crystal	symmetry	case	functional	remark	result
wurtzite-type GaN containing Ge at 18.8% of cation sites and charge-balancing cation vacancies at 6.25% of cation sites	-	σ = 0, monodomain, single SQS configuration, Ga36Ge9N48	DFT (LDA)	not checked against measurements	piezoelectric stress coefficient e33 0.82 C/m²; piezoelectric stress coefficient e31 -0.45 C/m²; piezoelectric stress coefficient e15 -0.31 C/m²; e31,f -0.65 C/m²
dissociation of adsorbed Al(CH3)3 into adsorbed Al(CH3)2 and CH3 on Cl-precovered, Al-terminated θ-CuAl2(001) (5.5 Cl/nm²)	-	in-plane cell area 1.46 nm²	harmonic transition-state theory on r2SCAN+rVV10//rev-vdW-DF2	the same calculation in rev-vdW-DF2 missed its lab check on clean surfaces' barriers; the surface itself rearranges; the layer rearranges into a higher form than its reference, and a lower one may exist; may be too fast, as any rise to the separated fragments isn't counted	log₁₀ of the forward rate constant kf (s⁻¹) at 200 °C 2.9; log₁₀ of the forward rate constant kf (s⁻¹) at 300 °C 4.5; log₁₀ of the forward rate constant kf (s⁻¹) at 400 °C 5.5; log10 γ (reaction probability per gas-phase collision with the surface, no blocking by the layer, 300 °C) -5.8
monoclinic HfO2	P21/c	C on O's site next to interstitial H, on the O site with 4 Hf neighbours at a mean 2.20 Å, net spin 1 μB at charge 0 and 0 μB at charge -1, in a metastable form at charge 0	HISS + one-dimensional multiphonon theory with HSE06 coupling	one charge is never the lowest (negative U); such values missed their lab check badly, and real capture can be far faster	σn (direct multiphonon, 300 K, q = 0) 1.7e-24 cm²
the gas-phase reaction Ga(hfac) + H2O → Ga(OH) + Hhfac	-	hfac: hexafluoroacetylacetonato	PBE0-D3(BJ)	not checked against measurements	298 K reaction enthalpy 65.1 kJ mol⁻¹; ΔS_rxn at 298 K and 1 bar 22 J/(mol K)
an isolated pair of neutral C and Lu atoms	-	lowest electronic state found, head-on collision, by centre-of-mass energy	scalar-relativistic Hartree-Fock	not checked against measurements	closest-approach distance at 3000 eV 0.2874 Å
single Ta adatom on a free-standing pristine 1H-WSe2 monolayer	-	-	rev-vdW-DF2 on r2SCAN+rVV10 geometries	the same calculation in r2SCAN+rVV10 missed its lab check; the highest hop lies on one face, not in the crossing	relative energy of the permeation transition state (reference: isolated atom) -1.52 eV
splitting of surface-bound Al(N(CH3)2)I into adsorbed Al(N(CH3)2) and one iodine adatom on an Al3Ti(110) slab terminated by aluminum	-	-	harmonic transition-state theory on rev-vdW-DF2	this method missed its lab check on barriers	log₁₀ of the forward rate constant kf (s⁻¹) at 200 °C 1.8; log₁₀ of the forward rate constant kf (s⁻¹) at 300 °C 3.7; log₁₀ of the forward rate constant kf (s⁻¹) at 400 °C 5.0; base-10 logarithm of the per-site reverse rate constant in s⁻¹ at 300 °C and unit coverages 10.2
bare NiO(100)	-	etch step *OH + *OH → *O + H2O(g) (H2O forming from OH and a neighbouring OH; once the site has reacted with 2 HCl), 1.38 nm² cell	rev-vdW-DF2//r2SCAN+rVV10	not checked against measurements; no Hubbard U	reaction energy of the product desorption step -0.04 eV
gas-phase reaction Rh(C5Me5)(cod) → Rh(cod) + C5Me5	-	cod: 1,5-cyclooctadiene	a collision-limit estimate on ωB97M(2)//PBE0-D3(BJ)	not checked against measurements; far from the other functionals	log10 k∞ (s⁻¹), upper bound, 200 °C -26.7; log10 k∞ (s⁻¹), upper bound, 300 °C -18.3; log10 k∞ (s⁻¹), upper bound, 400 °C -12.4
gas-phase dissociative ionization e⁻ + CF3CH=CF2 → CF2=CH⁺ + CF3 + 2 e⁻	-	parent molecule: 1,1,3,3,3-pentafluoropropene	B2GP-PLYP-D3(BJ)//ωB97X-D3(BJ)	this method's mean absolute error is over its lab check's limit; a ground state's spin is unsure	thermodynamic threshold energy at 0 K 14.87 eV
Si(111) with every atop Si site capped by one H atom	-	ordered monolayer of the alkyne C8H6 (Si-H* + R-C≡CH → Si-CH=CHR*, R = phenyl), molecular coverage 3.91 nm⁻², 2 per periodic cell	optB88-vdW on rev-vdW-DF2 geometries	not checked against measurements	average reaction energy per adsorbate (uncoated surface and gas as reference, negative = favourable) -2.58 eV
dipalladium silicide	P-62m	substitutional Pd on the Si sublattice paired with a single Si vacancy	RPBE + transition-state theory with r2SCAN vibrations	the same calculation in r2SCAN missed its lab check on diffusion in compounds; the vibrations may not be converged with the k-points; a lower path may exist; may not be converged with the cell's size; the crystal distorts easily, so it may depend on the cell; may be far off, as the crystal is nearly unstable; an unusually small prefactor, for which the harmonic approximation is untested	lg D of the defect itself, ⊥ c, 300 °C, D in cm² s⁻¹ -18.9
gaseous SiF(OEt)	-	name: ethoxofluorosilicon	PBE0-D3(BJ)//ωB97X-D3(BJ)	not checked against measurements; the ion is at best metastable	adiabatic electron affinity Eea 0.13 eV; vertical detachment energy (VDE) of the anion 0.50 eV
the Σ3 (22-1)/(001)[1-10] asymmetric tilt grain boundary in rock-salt TiN	-	-	DFT-r2SCAN	not checked against measurements	work of separation 2.31 J/m²
B + Ag system (two neutral atoms in free space)	-	classical trajectories on the repulsive branch of the lowest potential curve found, at the stated c.m. energy	scalar-relativistic r2SCAN	not checked against measurements	momentum-transport cross section for collisions at 100 eV 2.35 Å²; momentum-transport cross section for collisions at 300 eV 1.39 Å²; momentum-transport cross section for collisions at 1000 eV 0.643 Å²; momentum-transport cross section for collisions at 3000 eV 0.277 Å²
Mo	Im-3m	off-center H on Mo's site	LAK + defect scattering theory	-	specific residual resistivity (dilute limit) 6.98 μΩ cm per at.%
amorphous SiO2 with 4.1 OH per nm²	-	tetrakis(dimethylamido)zirconium adsorbed on a full inhibitor layer of bis(dimethylamino)dimethylsilane (bound by SiMe2(NMe2)2 + H* → SiC4H12N* + C2H7N; 2.1 per nm²), 1.45 nm² cell	transition-state theory on optB88-vdW//r2SCAN+rVV10	not checked against measurements; one patch of a glass that a learned potential made; the slab has a lower form; with estimated vibrations	log10 of the rate constant for non-dissociative desorption in s⁻¹ at 150 °C 8.4; log10 of the rate constant for non-dissociative desorption in s⁻¹ at 250 °C 10.4; log10 of the rate constant for non-dissociative desorption in s⁻¹ at 350 °C 11.8
a-Al2O3/a-SiO2 stack	-	O atom (bonded to 4 Al at 1.80 to 2.25 Å; 4.6 Å from the defect's centre; 1.3 Å into the amorphous Al2O3 from the interface) at an O vacancy (charge 0; 0.5 Å into the amorphous SiO2 from the interface) in a stack	PBEsol ΔSCF on HSE06 geometries	atoms' shifts narrowly missed their lab check; one small model of the interface	O 1s chemical shift from the average binding energy in the bulk-like region of the amorphous Al2O3 in the absence of the defect 0.02 eV; O 1s initial-state shift with respect to the average binding energy in the interior of the amorphous Al2O3 without the defect 0.13 eV; core-hole relaxation contribution to the O 1s chemical shift vs. the defect-free a-Al2O3 interior average -0.11 eV
Sb + Os system (two neutral atoms in free space)	-	lowest state found, referenced to the free atoms	scalar-relativistic LDA	not checked against measurements	V(r = 0.4 Å) 8398.3 eV; V(r = 0.45 Å) 5821.4 eV; V(r = 0.5 Å) 4169.6 eV; V(r = 0.6 Å) 2292.9 eV; V(r = 0.7 Å) 1312.8 eV; V(r = 0.8 Å) 772.9 eV
hafnon (hafnium orthosilicate)	-	fluorine–vacancy complex (F_O–V_O), lowest-energy configuration for each charge state	DD-r2SCAN	not checked against measurements	transition level ε(+1/+3) measured from the VBM 3.98 eV; rate of change with pressure of ET − EV for the (+3/+1) level -24 meV/GPa; pressure dependence of the (+3/+1) level depth below EC, d(EC − ET)/dP 48 meV/GPa
zincblende carborundum	-	titanium atom occupying a carbon lattice site	DFT-HSE06	less sure for a partly filled d or f shell; a charge may not be stable; this method missed its lab check	transition level ε(+2/+3) measured from the VBM 0.09 eV; transition level ε(+2/+3) measured down from the CBM 2.14 eV
loss of NH2 from ZrCl(NH2)2 to give ZrCl(NH2) in the gas phase	-	-	B2GP-PLYP-D3(BJ)//ωB97X-D3(BJ)	not checked against measurements; a ground state's spin is unsure	energy required to break the bond at T = 0 K 4.59 eV
a-HfO2/a-InGaZnO4 interface with a nearby oxygen vacancy	-	z = 6.3 Å into a-InGaZnO4 (z = 0 at interface 1), bonding neighbors: 2 Ga, 1 In, EF = 0 at the a-InGaZnO4 VBM, O2 molecules as chemical potential reference	DFT-r2SCAN	one site in one model; includes a wider rearrangement of the stack; not converged with the cell's size; not checked against measurements	E_form(q = 0) 3.95 eV
amorphous TiO2 with 4.1 OH per nm², carrying the product of Mo(CO)6 → Mo(CO)5* + CO	-	H2 adsorbed, 1.46 nm² cell	transition-state theory on HSE06-D3(BJ)//r2SCAN+rVV10	not checked against measurements; one patch of a glass that a learned potential made	log10 of the rate constant for non-dissociative desorption in s⁻¹ at 150 °C 12.4; log10 of the rate constant for non-dissociative desorption in s⁻¹ at 250 °C 12.4; log10 of the rate constant for non-dissociative desorption in s⁻¹ at 350 °C 12.4; log10 of the rate constant for non-dissociative desorption in s⁻¹ at 450 °C 12.4
the reaction cyclo[CCCH2CHCCHCHCH2]* + O* → cyclo[CCCH2CHCCCHCH2]* + OH* on Rh(211)	-	-	optB88-vdW//rev-vdW-DF2	not checked against measurements	reaction energy with each species adsorbed separately -0.43 eV
an isolated pair of neutral Kr and Sr atoms	-	lowest electronic state found, classical scattering by the repulsive part of the potential, by centre-of-mass energy	scalar-relativistic Hartree-Fock	not checked against measurements	momentum-transport cross section for collisions at 100 eV 5.44 Å²; momentum-transport cross section for collisions at 300 eV 3.11 Å²; momentum-transport cross section for collisions at 1000 eV 1.56 Å²; momentum-transport cross section for collisions at 3000 eV 0.814 Å²
bare C54-TiSi2(001)	-	HfCl4 adsorbed, 1.57 nm² cell	r2SCAN+rVV10	not checked against measurements; the slab has a lower form	molecular adsorption energy (negative if bound) -3.52 eV
gas-phase reaction AlI3⁻ → AlI2⁻ + I	-	-	ωB97M-V//ωB97X-D3(BJ)	not checked against measurements	ΔE_diss(0 K) 2.25 eV
InGaZnO4 (amorphous, low density, 5.53 g/cm³)	-	Zn atom (bonded to 5 O; 2.57 Å from the defect) at interstitial H (charge -1; as a hydroxyl; nearest metals Zn at 2.4 Å, Zn at 2.6 Å, In at 2.8 Å, Zn at 3.2 Å and In at 3.3 Å)	HSE06 on r2SCAN geometries	such values missed their lab check; a learned potential made the glass; metals trap two of the electrons, and in HSE06 such forms are almost never as stable as charge +1	⁶⁷Zn quadrupole coupling constant (C_Q) 16.9 MHz
antipolar orthorhombic (Pbca) Hf0.5Zr0.5O2	-	clamped to the polar phase's (001) plane at -2% biaxial strain, in its own lowest orientation, one quasi-random Hf16Zr16O64 cell	HSE06 on r2SCAN+rVV10 geometries	not checked against measurements	energy referenced to the polar Pca21 film -44.2 meV per formula unit
the gas-phase dissociation AlMe(NH2)2 → AlMe(NH2) + NH2	-	-	r2SCAN-D4//ωB97X-D3(BJ)	not checked against measurements	energy required to break the bond at T = 0 K 4.35 eV
a-InGaZnO (In:Ga:Zn = 2:1:1) with one O atom replaced by N	-	oxygen site, original nearest neighbors: Zn 1.94 Å, In 2.12 Å, In 2.14 Å, In 2.19 Å	DFT-HSE06	a learned potential made the glass; not checked against measurements, and a related check on crystals missed; one site in one model	transition level ε(-1/+1) measured from the VBM 1.43 eV